Computed values

Compound, System, Method, Remark, Result
SiH₃ + H⁻ channel of DEA to gaseous SiH₄, -, CCSD(T)//ωB97X-D3(BJ), not checked against measurements, thermodynamic energy threshold E_thr at 0 K 3.17 eV
gaseous Co(MeCp)2, name: bis(methylcyclopentadienyl)cobalt, B2GP-PLYP-D3(BJ)//ωB97X-D3(BJ), this method's mean absolute error is over its lab check's limit; the double hybrid and the other functionals disagree, adiabatic ionization energy 4.14 eV
Al(CH₃CH(CH₂)CH₃)3 on Al-terminated Al₃Ti(110), -, rev-vdW-DF2, this method missed its lab check on binding energies, "harmonic ΔG_ads at 200 °C, 10 Pa 0.40 eV; harmonic ΔG_ads at 300 °C, 10 Pa 0.70 eV; harmonic ΔG_ads at 400 °C, 10 Pa 1.01 eV"
amorphous In-Ga-Zn oxide (In:Ga:Zn = 1:1:2), "Ga atom (bonded to 4 O at 1.83 to 1.85 Å), defect-free, quenched sample 1", LAK on r2SCAN geometries, "such values missed their lab check; a learned potential made the glass; the sign means little, as η is near 1", C_Q(⁷¹Ga) 4.8 MHz
GaEt3 adsorbed on bare bixbyite Y2O3(111), "coverage 0.52 per nm², intact", HSE06-D3//r2SCAN+rVV10, not checked against measurements, ΔE_ads (negative means binding) -2.70 eV
bare Cu(111), "reaction C4H10O3P* → C4H10O2P* + O* at a full inhibitor layer of butylphosphonic acid (bound by BuPO3H2 → PC4H10O3* + ½ H2; 5.4 per nm²), 1.48 nm² cell", r2SCAN+rVV10, other bonds change too, d_TS(P–O) of the bond cleaved in the reaction 2.23 Å; lower bound on the saddle-point imaginary frequency 263 cm^-1; zero-point energy correction to the activation energy -0.07 eV
"amorphous Si₃₆N₂₂C₂₈H₅₄ (SiCN:H, [H] = 39 at.%)", "reaction Si-H + HBr → Si-Br + H2 of one molecule with one Si-H bond, at one 1.5 Å Si–H bond selected for a low transition-state energy, attacked Si coordinated by 1 H, 1 N and 2 C, leaving H by 1 Si", PBE0-D3(BJ) on r2SCAN+rVV10 geometries, the glass is a bond-switching model; the highest of 2 saddles, calculated zone-center band gap of the transition-state supercell 5.27 eV
amorphous Si3N4 with 4.3 NH2 and 4.3 NH per nm², "reaction PH2(tBu) → C4H10P* + H* (by P-H scission, with the H going to the surface's N, opening one of the surface's Si-N bonds; PH2(tBu) = (tert-butyl)phosphine), 1.16 nm² cell, gas at 10 Pa", transition-state theory on HSE06-D3(BJ)//r2SCAN+rVV10, r2SCAN+rVV10 missed its lab check on sticking probabilities; its edge-sharing tetrahedra may be unusually reactive; one patch of a glass that a learned potential made; the slab has a lower form, "Arrhenius parameter E_a for the rate constant from the adsorbed state at 250 °C 1.77 eV; log10 of the first-order rate constant for reaction of the adsorbed species, in s⁻¹, at 250 °C -5.6; lg(k_rev/s⁻¹), T = 250 °C 4.4; log10 of the site-normalized forward reaction rate in s⁻¹ at 250 °C, treating the reaction as irreversible -12.3"
"layered hexagonal AlN alloyed with Mg and Ta (25% and 12.5% of the cation sublattice, respectively), flat layers imposed", "epitaxially strained to the (0001) plane of the wurtzite phase at +1% biaxial strain, single Al₃₀Mg₁₂Ta₆N₄₈ SQS", r2SCAN meta-GGA, not checked against measurements, total energy relative to the wurtzite-structure film 171.4 meV per formula unit
bare Si(100) slab with p(2×2) dimer buckling, "O atom (in CO; bonded to C) of reacted Mo(CO)6 (split into C5MoO5 (on Si) and CO (on Si)), surface coverage 0.85 nm⁻²", r2SCAN on r2SCAN+rVV10 geometries, other products may be lower, Q_Bader of O (ground state) -1.06 e
Cl on O's site in amorphous Ga2O3, "at an O site originally bonded to Ga at 1.83 Å, Ga at 1.91 Å, Ga at 1.92 Å, Fermi level at the conduction band minimum, against ½Cl2 and ½O2", r2SCAN meta-GGA, a learned potential made the glass; not checked against measurements; one site in one model, formation energy in charge state +1 2.83 eV
two H trapped at one O vacancy in amorphous In–Ga–O with an In:Ga cation ratio of 1:2, avg. over sites, HISS, a learned potential made the glass; not checked against measurements, minimum one-step diffusion barrier for H hopping between metal neighbors in the 0 charge state 1.09 eV